DFT results

crystal	case	theory	remark	result
Au interstitial in a-Ti47N33O20	relaxed from the largest voids, mean over sites	r2SCAN	this method missed its lab check; a learned potential made the glass; other atoms move most in some hops; single hops understate the barrier to diffusion	barrier of the easiest single hop 1.51 eV; solution energy at the easiest hop's saddle (against bulk Au) 3.14 eV
In interstitial in a-Ru46W28N26	relaxed from the largest voids, mean over sites	PBEsol on r2SCAN geometries	the same calculation in r2SCAN missed its lab check; a learned potential made the glass; other atoms move most in some hops; single hops understate the barrier to diffusion	barrier of the easiest single hop 2.33 eV